## breaking of the Si-C bond by H2O attack on Si(OH)<sub>3</sub>-CH<sub>3</sub> (a molecular model of low-k organosilicate) in aqueous media, +4 explicit H2O, pure H2O, direct, no adduct
DLPNO-CCSD(T)/CBS//B3LYP-D4 plus ωB97M-V/SMD solvation results
remark: this method missed its lab check
ΔG‡(25 °C, largest rise from reactants or any earlier minimum): 219.0 kJ mol⁻¹
common logarithm of the transition-state theory (TST) rate per bond per second in pure water at 25 °C: -25.6

## GeH<sub>2</sub>(OH)-SiH<sub>3</sub> Ge-Si bond oxidation by peracetic acid (PAA) with HF in water, cluster model of SiGe, 1 mol dm⁻³ preassociated etchant, 3 further water molecules treated explicitly, oxidation in more than one elementary step
ωB97M-V/SMD//B3LYP-D4 results
remark: this method missed its lab check; ωB97M-V's barriers for Ge and SiGe are far above those from measured etch rates
ΔG‡(25 °C, largest rise from reactants or any earlier minimum): 86.4 kJ mol⁻¹
base-10 logarithm of the per-bond Eyring rate in s⁻¹ at 25 °C and a pre-associated etchant concentration of 1 mol L⁻¹: -2.3

## Si(OSiH<sub>3</sub>)<sub>2</sub>(SiH<sub>3</sub>)-H + NH<sub>2</sub>O⁻ (Si-H cleavage in water, Si native oxide cluster model), microsolvated by 3 extra waters, 1 mol/L etchant, associative route
PBE0-D3(BJ)/SMD//B3LYP-D4 results
remark: this method missed its lab check
ΔG‡(25 °C, largest rise from reactants or any earlier minimum): 47.1 kJ mol⁻¹
log10 of the Eyring rate constant per bond (s⁻¹) at 25 °C and 1 M etchant: 4.5

## the aqueous oxidation of the Si-B bond of SiH2(OH)-BH3⁻ (a cluster model of boron-doped silicon) by H2O2, 3 further explicit waters, etchant at 1 mol/L, an alternative to the lowest path found, multistep oxidation
LC-ωPBE-D3(BJ)/SMD//B3LYP-D4 results
remark: this method missed its lab check
ΔG‡(25 °C, largest rise from reactants or any earlier minimum): 171.1 kJ mol⁻¹

## Si–O bond scission in Si(OSiH<sub>3</sub>)(OH)<sub>2</sub>-OH, a molecular model of SiO<sub>2</sub>, via acidic hydrolysis with H<sub>3</sub>O⁺ in water, microsolvated by 3 extra waters, 1 mol/L etchant, associative route
PBE0-D3(BJ)/SMD//B3LYP-D4 results
remark: this method missed its lab check; probably too high, as the hydronium must stay beside the bond
ΔG‡(25 °C, largest rise from reactants or any earlier minimum): 69.9 kJ mol⁻¹
log10 of the Eyring rate constant per bond (s⁻¹) at 25 °C and 1 M etchant: 0.5

## the aqueous cleavage of the Si-O bond of Si(OH)3-OSi(OH)2F (a cluster model of SiO2) by HF, 3 further explicit waters, etchant at 1 mol/L, associative path
r²SCAN-D4/SMD//B3LYP-D4 results
remark: this method missed its lab check
ΔG‡(25 °C, largest rise from reactants or any earlier minimum): 38.1 kJ mol⁻¹
log10 of the Eyring rate constant per bond (s⁻¹) at 25 °C and 1 M etchant: 6.1

## Ge-Ge bond scission of the Ge model cluster Ge(OH)<sub>3</sub>-GeH<sub>3</sub> by H<sub>3</sub>O⁺-mediated acid hydrolysis in water, microsolvated by 3 extra waters, 1 mol/L etchant, associative route
r²SCAN-D4/SMD//B3LYP-D4 results
remark: this method missed its lab check; probably too high, as the hydronium must stay beside the bond; ωB97M-V's barriers for Ge and SiGe are far above those from measured etch rates
ΔG‡(25 °C, largest rise from reactants or any earlier minimum): 195.0 kJ mol⁻¹
log10 of the Eyring rate constant per bond (s⁻¹) at 25 °C and 1 M etchant: -21.4

## aqueous cleavage of the Si-Sb bond of SiH2(OH)-SbH2 (a cluster model of antimony-doped silicon) by water (helped by NH3), 3 additional explicit H₂O, etchant at 1 mol L⁻¹, alternative pathway (direct, no adduct) rather than the lowest found
r²SCAN-D4/SMD//B3LYP-D4 results
remark: this method missed its lab check
ΔG‡(25 °C, largest rise from reactants or any earlier minimum): 57.5 kJ mol⁻¹

## aqueous-phase scission of the silicon–oxygen bond in Si(OSiH<sub>3</sub>)F<sub>2</sub>-OSiH<sub>3</sub> (a molecular model for SiO<sub>2</sub>) by the OH⁻ ion, microsolvated by 4 extra waters, 1 mol/L etchant, associative route
LC-ωPBE-D3(BJ)/SMD//B3LYP-D4 results
remark: this method missed its lab check
ΔG‡(25 °C, largest rise from reactants or any earlier minimum): 67.2 kJ mol⁻¹
log10 of the Eyring rate constant per bond (s⁻¹) at 25 °C and 1 M etchant: 1.0

## aqueous Zr–N bond scission via acid hydrolysis with H<sub>3</sub>O⁺ in a Zr(OH)<sub>3</sub>-NH<sub>2</sub> cluster representing the oxidized surface of zirconium nitride, with 3 extra water molecules treated explicitly, 1 mol L⁻¹ etchant, via hydrolysis
ωB97M-V/SMD//B3LYP-D4 results
remark: this method missed its lab check; the metal has fewer neighbors than in many solids, so may react far more easily than its film; the metal may hold too few waters; ωB97M-V's barriers on metals are below measured ones
ΔG‡(25 °C, largest rise from reactants or any earlier minimum): 48.9 kJ mol⁻¹
log10 of the Eyring rate constant per bond (s⁻¹) at 25 °C and 1 M etchant: 4.2

## wet-etch step in which HF in water breaks the Ge-O bond of the GeO<sub>2</sub> cluster model Ge(OH)<sub>3</sub>-OGe(OH)<sub>3</sub>, without additional explicit water molecules, etchant 1 mol L⁻¹, associative route
LC-ωPBE-D3(BJ)/SMD//B3LYP-D4 results
remark: this method missed its lab check
ΔG‡(25 °C, largest rise from reactants or any earlier minimum): 70.7 kJ mol⁻¹
log10 of the Eyring rate constant per bond (s⁻¹) at 25 °C and 1 M etchant: 0.4

## oxidation of the Si–H bond in SiH<sub>3</sub>-H by ClO⁻ in water, 1 M etchant, +3 explicit H2O, multi-step oxidation
ωB97M-V/SMD//B3LYP-D4 results
remark: this method missed its lab check; only the oxidant's O transfer was searched, and its Cl transfer may be much faster
ΔG‡(25 °C, largest rise from reactants or any earlier minimum): 93.8 kJ mol⁻¹
log10 of the Eyring rate constant per bond (s⁻¹) at 25 °C and 1 M etchant: -3.6
log_10 of the per-bond second-order Eyring rate constant (M⁻¹ s⁻¹) at 25 °C in the dilute limit: -3.6

## the aqueous cleavage of the Si-N bond of Si(NH2)2F-N(SiH3)2 (a cluster model of silicon nitride) by H3PO4 with H3O⁺, 3 further explicit waters, etchant at 1 mol/L, its parts already together, associative path
r²SCAN-D4/SMD//B3LYP-D4 results
remark: this method missed its lab check; probably overstates the barrier, as another protonated group would leave first; ωB97M-V's Si-N barriers are far below those from measured etch rates
ΔG‡(25 °C, largest rise from reactants or any earlier minimum): 19.2 kJ mol⁻¹
base-10 logarithm of the per-bond Eyring rate in s⁻¹ at 25 °C and a pre-associated etchant concentration of 1 mol L⁻¹: 9.4

## F⁻-mediated splitting of Si(OSiH<sub>3</sub>)F<sub>2</sub>-OSiH<sub>3</sub> (SiO<sub>2</sub> model cluster) at its Si–O bond under aqueous conditions, with 4 extra explicit water molecules and 1 M etchant, via an associative route other than the lowest route identified
ωB97M-V/SMD//B3LYP-D4 results
remark: this method missed its lab check
ΔG‡(25 °C, largest rise from reactants or any earlier minimum): 50.2 kJ mol⁻¹

## the aqueous cleavage of the Si-O bond of Si(OSiH3)2(O⁻)-OSiH3 (a cluster model of SiO2 in an alkali) by OH⁻, 3 further explicit waters, etchant at 1 mol/L, associative path
ωB97M-V/C-PCM//B3LYP-D4 results
remark: this method missed its lab check; continuum solvation is poor at so high a charge
ΔG‡(25 °C, largest rise from reactants or any earlier minimum): 76.4 kJ mol⁻¹
log10 of the Eyring rate constant per bond (s⁻¹) at 25 °C and 1 M etchant: -0.6

## the aqueous cleavage of the Si-Si bond of SiF3-Si(OH)3 (a cluster model of silicon) by OH⁻, 3 further explicit waters, etchant at 1 mol/L, associative path
LC-ωPBE-D3(BJ)/SMD//B3LYP-D4 results
remark: this method missed its lab check
ΔG‡(25 °C, largest rise from reactants or any earlier minimum): 110.7 kJ mol⁻¹
log10 of the Eyring rate constant per bond (s⁻¹) at 25 °C and 1 M etchant: -6.6

## oxidation of the Si-Si bond in the silicon cluster model Si(SiH<sub>3</sub>)<sub>3</sub>-SiH<sub>3</sub> by H<sub>2</sub>SO<sub>5</sub> in aqueous solution, 3 extra waters included explicitly, relative to the preassociated etchant at 1 M, single-step oxidation path
ωB97M-V/SMD//B3LYP-D4 results
remark: this method missed its lab check
ΔG‡(25 °C, largest rise from reactants or any earlier minimum): 132.6 kJ mol⁻¹
base-10 logarithm of the per-bond Eyring rate in s⁻¹ at 25 °C and a pre-associated etchant concentration of 1 mol L⁻¹: -10.4

## wet chemical oxidation of the Ge-Sn bond in GeSn (cluster model GeF<sub>3</sub>-SnH<sub>3</sub>) by aqueous H<sub>2</sub>O<sub>2</sub>, 3 additional explicit water molecules, 1 M etchant, stepwise oxidation, alternative to the lowest pathway found
ωB97M-V/SMD//B3LYP-D4 results
remark: this method missed its lab check; rough, as a constrained structure stands in for a saddle
ΔG‡(25 °C, largest rise from reactants or any earlier minimum): 97.3 kJ mol⁻¹

## the aqueous cleavage of the Sn-O bond of Sn(OH)3-OSn(OH)3 (a cluster model of SnO2) by H3PO4, 4 further explicit waters, etchant at 1 mol/L, a path on which the metal first binds the new group
ωB97M-V/SMD//B3LYP-D4 results
remark: this method missed its lab check; rough, as its top isn't a saddle; the metal has fewer neighbors than in many solids, so may react far more easily than its film; the metal may hold too few waters; ωB97M-V's barriers on metals are below measured ones; forms with a further bridge, which can be much lower, were left out
ΔG‡(25 °C, largest rise from reactants or any earlier minimum): 44.7 kJ mol⁻¹
log10 of the Eyring rate constant per bond (s⁻¹) at 25 °C and 1 M etchant: 5.0

## H<sub>3</sub>PO<sub>4</sub>-assisted hydrolysis of the Si–O bond in the SiO<sub>2</sub> cluster model Si(OSiH<sub>3</sub>)<sub>2</sub>Cl-OSiH<sub>3</sub> in aqueous solution, microsolvated by 3 extra waters, 1 mol/L etchant, associative route
ωB97M-V/C-PCM//B3LYP-D4 results
remark: this method missed its lab check; a structure keeps a stray imaginary mode
ΔG‡(25 °C, largest rise from reactants or any earlier minimum): 68.8 kJ mol⁻¹
log10 of the Eyring rate constant per bond (s⁻¹) at 25 °C and 1 M etchant: 0.7

## wet chemical oxidation of the In-As bond in InAs (cluster model In(OH)<sub>2</sub>(H<sub>2</sub>O)-AsH<sub>2</sub>) by aqueous H<sub>2</sub>O<sub>2</sub>, 1 explicit waters beyond the reactants, c(etchant) = 1 mol/L, multistep oxidation
PBE0-D3(BJ)/SMD//B3LYP-D4 results
remark: this method missed its lab check; the metal has fewer neighbors than in many solids, so may react far more easily than its film; the metal may hold too few waters; ωB97M-V's barriers on metals are below measured ones
ΔG‡(25 °C, largest rise from reactants or any earlier minimum): 108.2 kJ mol⁻¹
log10 of the Eyring rate constant per bond (s⁻¹) at 25 °C and 1 M etchant: -6.2

## the aqueous cleavage of the Ge-Ge bond of Ge(OGeH3)(GeH3)2-GeH3 (a cluster model of germanium under its native oxide) by water, 3 further explicit waters, in pure water, an alternative to the lowest path found, direct path with no adduct
PBE0-D3(BJ)/SMD//B3LYP-D4 results
remark: this method missed its lab check; ωB97M-V's barriers for Ge and SiGe are far above those from measured etch rates
ΔG‡(25 °C, largest rise from reactants or any earlier minimum): 145.5 kJ mol⁻¹

## Si–N bond scission in SiF<sub>3</sub>-NHSi(CH<sub>3</sub>)<sub>3</sub>, a molecular model of SiCN, via acidic hydrolysis with H<sub>3</sub>O⁺ in water, with 3 extra explicit water molecules and 1 M etchant, via an associative route other than the lowest route identified
ωB97M-V/C-PCM//B3LYP-D4 results
remark: this method missed its lab check; probably too high, as the hydronium must stay beside the bond; ωB97M-V's Si-N barriers are far below those from measured etch rates
ΔG‡(25 °C, largest rise from reactants or any earlier minimum): 59.3 kJ mol⁻¹

## hydrolysis of the Si–O bond of Si(OH)<sub>3</sub>-OH in aqueous solution, extra explicit H2O: 6, medium: pure water, path: associative, not the lowest found
ωB97M-V/SMD//B3LYP-D4 results
remark: this method missed its lab check
ΔG‡(25 °C, largest rise from reactants or any earlier minimum): 83.6 kJ mol⁻¹